At the r2SCAN level, an O vacancy (charge +1; the missing O was bonded to 1 In, 2 Ga and 1 Zn; nearest metals Ga at 1.8 Å, In at 2.3 Å, Zn at 2.7 Å, Ga at 2.8 Å and Zn at 3.2 Å) in amorphous In-Ga-Zn oxide (In:Ga:Zn = 1:4:1) (remark: not checked against measurements; a learned potential made the glass; this form is never the stable one in HSE06) shows a standard deviation σ of the entire In, Ga and H hyperfine pattern in ESR of 126.2 mT, a residual In, Ga and H hyperfine-induced ESR width without the dominant nucleus (SD of the full spectrum about its centre) of 73.5 mT and a normalized participation ratio of the spin density (~170-atom cell) of 0.042.
According to ωB97M-V//r²SCAN+rVV10, CoCp2 adsorbed on bare monoclinic HfO2(-111) (coverage 0.76 per nm², intact) (remark: not checked against measurements) has an energy of adsorption, negative when adsorption is favorable of -1.15 eV.
At the r²SCAN+rVV10 level, sphalerite-structure GaN:(Sr,Ti) with 12.5 at.% Sr and 12.5 at.% Ti relative to all cations (no applied stress, one SQS realization with cell contents Ga36Sr6Ti6N48) shows an effective coordination number of N of 3.6 and an average first-shell bond length of N of 1.960 Å.
According to PBE0-D3(BJ), the gas-phase reaction [Y(NH2)3]2 → 2 Y(NH2)3 (remark: not checked against measurements) has a dissociation enthalpy at 298 K of 258.0 kJ/mol and an entropy of reaction at 298 K and 1 bar of 206 J/(mol K).
According to PBEsol, wurtzite GaN doped with 41.7% Sc on the cation sites ((0001) epitaxial film, biaxial strain of -2%, alloy modelled by one Ga28Sc20N48 SQS, spatially uniform P reversal passing through hexagonal BN-like layers) (remark: not checked against measurements) has an energy barrier for polarization reversal of 369.0 meV per formula unit and an energy offset of the reversed-polarization state from the starting state, without dopant migration of -1.3 meV per formula unit.
According to a mean-field microkinetic model on r²SCAN+rVV10//rev-vdW-DF2 (worse than guessing on published processes), thermal atomic layer deposition of Mo3Si from MoI4 followed by SiH3CH3 on the Si-terminated Mo3Si(110) surface (doses: 10 Pa for 2 s then 100 Pa for 10 s, with 5 s purges) (remark: this model missed its lab check; growth from the precursor alone may be false; saturation is unsure, as dense layers rebuild the surface; no growth of Mo3Si, with solid C favoured; that may be false, as this functional puts deposition too far uphill; not yet steady) has a net Mo GPC at 200 °C of 0.00 atoms/nm² and a net Si GPC at 200 °C of 0.10 atoms/nm².
According to PBE0-D3(BJ), gaseous GaMe2(OSiMe3) has a permanent electric dipole moment of 1.55 D, a highest occupied molecular orbital (HOMO) energy of -7.43 eV, a calculated E_gap (HOMO-LUMO) of 6.96 eV, a zero-point energy (ZPE) of 490.0 kJ/mol, a molar entropy under standard conditions of pressure, 298 K of 521 J/(mol K) and a harmonic vibrational frequency of the most intense IR band of 995 cm⁻¹.
At the r²SCAN+rVV10 level, the reaction [C6H4S]H* + RuO4 → [C6H4S]ORuO2(OH)* at a full inhibitor layer of benzenethiol (bound by PhSH + NH2* → C6H5S* + NH3; 3.4 per nm²), less one molecule per cell, on amorphous Si3N4 with 4.3×10¹⁴ cm⁻² NH2 and 4.3×10¹⁴ cm⁻² NH (simulation cell cross-section 1.16 nm²) (remark: not checked against measurements; its edge-sharing tetrahedra may be unusually reactive; one patch of a glass that a learned potential made; the slab has a lower form) shows a ΔE_rxn (separated reactants → adsorbed products) of -1.56 eV.
At the PBEsol on rescaled r²SCAN geometries level, an extra O atom in amorphous TaC (in one cell, at the most stable site, with nearby atoms Ta 2.03, Ta 2.12, Ta 2.12, Ta 2.36 Å away, without zero-point energy) (remark: not checked against measurements; a learned potential made the glass) shows a dissolution energy per atom from gaseous triplet O2 at the most stable site of -3.61 eV.
At the r2SCAN level, magnesium- and titanium-codoped wurtzite GaN, with 16.7% and 16.7% of cation sites occupied, respectively ((0001) film, in-plane biaxial strain -2%, a single quasi-random Ga32Mg8Ti8N48 configuration) (remark: not checked against measurements) shows an electromechanical coupling factor kt² of 1.2 %.
At the harmonic transition-state theory on RPBE//rev-vdW-DF2 level, the reaction Mo(N(CH3)2)3* → Mo(N(CH3)2)2* + N(CH3)2* on Si-terminated tetragonal MoSi2(112) (remark: the surface itself rearranges; the barrier may be too low, as DFT didn't follow the whole path) shows a log10(kf/s⁻¹) at 200 °C of 7.7, a log10(kf/s⁻¹) at 300 °C of 8.7, a log10(kf/s⁻¹) at 400 °C of 9.4 and a log10 of the backward rate constant in site⁻¹ s⁻¹ at 300 °C and unit coverages of -6.1.
At the PBEsol level, Zn-doped rutile TiO2 with 1 Zn replacing Ti and 2 interstitial H per 8 formula units (lowest-energy config. found, stress = 0, SG Cm, ideal rutile axes, a ≤ b) (remark: the same calculation in r2SCAN+rVV10 missed its lab check; undoped rutile TiO2 comes out much too soft) shows a frequency of the a-polarised soft phonon of 208 cm⁻¹, a soft-mode frequency along the b axis of 218 cm⁻¹, a soft phonon frequency for polarization along c of 108 cm⁻¹, a soft-mode share of the a-axis lattice permittivity of 0.53, a Δε_soft/ε_ion along b of 0.26 and a soft-mode fraction of the ionic dielectric constant along c of 0.30.
At the rev-vdW-DF2//r²SCAN+rVV10 level, the reaction PH2(tBu) → PH(tBu)* + H* (PH2(tBu) = (tert-butyl)phosphine) on clean Si0.5Ge0.5(100)-p(2×2) with buckled dimers (simulation cell cross-section 1.22 nm²) (remark: not checked against measurements; one random arrangement of the alloy) shows a ΔE_rxn (separated reactants → adsorbed products) of -1.64 eV.
According to r²SCAN+rVV10, the reaction O-Hf(NEtMe)3* + HCOOH → O-Hf(NEtMe)2(O2CH)* + HNEtMe (co-reactant's ligand exchange; following O-H* + Hf(NEtMe)4 → O-Hf(NEtMe)3* + HNEtMe; the grafted Hf is bonded to one O and one OH of the surface) on α-cristobalite SiO2(101) surface with a single-silanol density of 4.9 nm⁻² (periodic surface cell, 1.63 nm²) (remark: not checked against measurements; other bonds change too) has a net reaction energy including product desorption, from separated reactants to separated products of -1.92 eV and a product-complex energy relative to the separated reactants (products adsorbed, not yet desorbed) of -1.73 eV.
At the r²SCAN+rVV10 level, single Mn atom on freestanding single-vacancy (SV) graphene, one C atom removed (at its final position after adsorption) shows a Bader partial charge of manganese of 1.02 e, a local magnetic moment on the Mn atom from Hirshfeld partitioning of 2.87 μB, a net spin moment of 3 μB and a distance of closest approach between Mn and C atoms of 1.82 Å.
According to PBEsol ΔSCF on r²SCAN+rVV10 geometries, a surface O atom (bonded to 3 Mo, and to Al of the adsorbate; 0.2 Å above the adsorbate-free surface's top heavy atom; one of 2 alike) beside reacted AlMe2(OiPr) (split into C4H10AlO (on Mo and O) and CH3 (on Mo)) on Mo(110), with half a layer of O in threefold hollows (2×1) (coverage 0.89 per nm²) (remark: its lab check passed, but had no case like this; other products may be lower) has an O 1s binding energy (referenced to the Fermi level, calibrated to one measured line) of 531.06 eV.
At the ωB97M-V//ωB97X-D3(BJ) level, gaseous LuI2 (name: lutetium diiodide) (remark: not checked against measurements; probably a little low, as the bonds to iodine come out too short) shows an EA_vert of 1.76 eV and a vertical detachment energy of the anion of 2.03 eV.
According to RPBE//rev-vdW-DF2, an adlayer of CH3O on N-terminated ε-TaN(10-11) (1.12 nm² cell) (remark: not checked against measurements) has a mean energy of formation per adspecies at a surface density of 8.9 nm⁻², relative to CH4(g), H2O(g) and H2(g) of 0.48 eV and a mean energy of formation per adspecies at a surface density of 10.7 nm⁻², relative to CH4(g), H2O(g) and H2(g) of 0.85 eV.
According to r2SCAN, an O atom (bonded to 3 In; 2.95 Å from the defect) at an O vacancy holding one H (charge -1; as H on metal; the missing O was bonded to 4 In; nearest metals In at 1.9 Å, In at 2.0 Å, In at 2.5 Å, In at 2.7 Å and Ga at 3.6 Å) in InGaZnO4 in a low-density amorphous state at 5.53 g/cm³ (remark: such values missed their lab check; a learned potential made the glass; metals trap two of the electrons, and in HSE06 such forms are almost never as stable as charge +1; includes a lasting rearrangement of the glass) has a ¹⁷O C_Q of 3.58 MHz and an asymmetry parameter of the nuclear quadrupole interaction of 0.52.
According to r²SCAN+rVV10//rev-vdW-DF2, O adatom on Ru(0001) precovered with 15.7 Si atoms per nm² (cell cross-section 1.02 nm^2) (remark: the same calculation in rev-vdW-DF2 missed its lab check on clean surfaces; the layer is metastable) has a formation energy with H2O(g) and H2(g) as reference states of -0.81 eV and an adsorption energy penalty vs. the clean surface (positive = weaker binding) of -0.09 eV.
At the PBEsol level, P21/c HfO2 co-doped with 6.25% Al and 3.12% Ce on the cation sublattice, charge-compensated by vacancies on 1.56% of O sites (no applied stress, one SQS realization with cell contents Hf29Al2CeO63) (remark: not checked against measurements) shows a min(apc, bpc, cpc) of 5.099 Å, a pseudocubic lattice parameter bpc, with apc ≤ bpc ≤ cpc of 5.155 Å and a largest of the three pseudocubic cell lengths of 5.261 Å.
According to r²SCAN on r²SCAN+rVV10 geometries, a Cl atom (bonded to 3 W of the surface; one of 2 alike) of reacted TiCl4 (split into Cl2Ti (on W) and 2 × Cl (on W)) on pristine W(110) (coverage 0.88 × 10¹⁴ cm⁻²) (remark: other products may be lower) has a Bader atomic charge q(Cl) in the electronic ground state of -0.66 e, a Cl Bader charge (core-hole state, incl. hole charge) of -0.14 e and a number of electrons gained by the adsorbate on core-hole formation from Bader analysis, which overestimates the charge transfer of 0.55.
According to ωB97X-D3(BJ), gaseous Mo(iPrCp)2H2⁻ (doublet, anion of: dihydridobis(isopropylcyclopentadienyl)molybdenum) (remark: the ion is at best metastable) has a shortest center-to-ligand Mo-C distance of 2.231 Å, a longest Mo(center)–C(ligand) distance of 2.573 Å, a Mo–H distance (center to ligand) of 1.704 Å, an angle between two Mo–H bonds of 73 deg, a smallest H-Mo-iPrCp angle of 109 degrees and a largest H-Mo-iPrCp angle of 112 degrees.
At the rev-vdW-DF2 level, the reaction Ir(CH2CHCH2)(CO)* → Ir(CO)* + CH2CHCH2* on Ir(111) shows a transition-state Ir–C bond length for the bond being broken of 2.79 Å, a magnitude of the imaginary frequency at the transition state in the rigid-slab approximation of 38 cm⁻¹, a Bader charge on the adsorbate in the transition state (net) of -0.08 e and a ZPE difference between transition state and initial state of -0.06 eV.